Q: What does LDA give for a neutral P vacancy (site 1 of 3) in Ga6N2P3As (P3m1) (36-atom cell) (remark: doubtful)?
A: The net spin moment of the cell is 0.000 μB and the largest spin moment on one atom is 0.000 μB.

Q: What does LDA give for a tin dopant on an indium site (Sn_In) (site 2 of 2) in cadmium indium selenide (CdIn2Se4) (Fmm2) (substitution level 1/8) (remark: doubtful: it includes the strain energy of another functional's geometry)?
A: The substitution energy is 1.10 eV.